Computed values

- SrSnS3 in R-3c: MGGAC computed E_g (direct) 1.041 eV
- In2ZrCl6 in P-3m1: LDA average electron effective mass 0.74 mₑ